tetragonal Sn5AgSr2 (I4mm), neutral Sn vacancy (8-fold site), 32-atom cell, chemical potentials of the pure elements
functional: PET-OMat-S (machine-learned potential)
E_f: 0.82 eV

triclinic BiPd8Pt2 (P-1), neutral Pd vacancy (site 3 of 4), 33-atom cell, chemical potentials of the pure elements
functional: r²SCAN+SOC
remark: doubtful: it includes the strain energy of another functional's geometry
E_f: 0.75 eV